## MoPtAl₂ (P4/mmm, #123)
HSE06 results
remark: doubtful: differences from other cells or methods may come from unequal k-meshes, smearings or other settings
lowest zone-center optical phonon frequency (negative if imaginary): 100.5 cm⁻¹

## ordered In₀.₂Ga₀.₈N (R3m, #160)
PBEsol results
lowest zone-center optical phonon frequency (negative if imaginary): 66.04 cm⁻¹

## TiAuZn (P63/mmc)
PBEsol results
lowest zone-center optical phonon frequency (negative if imaginary): 69.23 cm⁻¹
300 K lattice-scattering resistivity in the basal plane: 47.98 μΩ cm
phonon resistivity ρph parallel to c at T = 300 K: 18.33 μΩ cm
electron-phonon coupling parameter: 0.383
conduction-electron mean free path at 300 K: 4.923 nm

## ordered Si₀.₅Ge₀.₅ (Fmmm, #69), under 3 GPa
GFN1-xTB (tight binding) results
lowest zone-center optical phonon frequency (negative if imaginary): 74.98 cm⁻¹

## Ti₂GaN (R3̄m, #166), under +0.75% shear between [11̄00] and [0001]
PET-OMat-S (machine-learned potential) results
lowest zone-center optical phonon frequency (negative if imaginary): 128.4 cm⁻¹

## rutile GeO2 (P42/mnm), +4.5% shear strain between [001] and [100]
MACE-MPA-0 (machine-learned potential) results
lowest zone-center optical phonon frequency (negative if imaginary): 158.0 cm⁻¹

## Zn4HgSTe4 (R3m)
MACE-MPA-0 (machine-learned potential) results
lowest zone-center optical phonon frequency (negative if imaginary): 22.03 cm⁻¹

## CoNi₂Ga (P4/mmm, #123)
HISS results
remark: doubtful: the cell isn't fully relaxed
lowest zone-center optical phonon frequency (negative if imaginary): 164.4 cm⁻¹

## V₂Ru₃Zn (P4/mmm, #123), uniaxial strain ∥ [001]: -0.8%
r2SCAN results
lowest zone-center optical phonon frequency (negative if imaginary): 120.0 cm⁻¹

## NiSnO₃ (R3c, #161)
PET-OMat-S (machine-learned potential) results
remark: not the ground state
lowest zone-center optical phonon frequency (negative if imaginary): 156.4 cm⁻¹

## Hg₂Mg₄SeTe₅ (P3m1, #156)
PBEsol results
lowest zone-center optical phonon frequency (negative if imaginary): 15.22 cm⁻¹

## Zn₂HgAsI₃ (Pm, #6), +2.4% (010) biaxial strain
HSE06 results
lowest zone-center optical phonon frequency (negative if imaginary): 24.94 cm⁻¹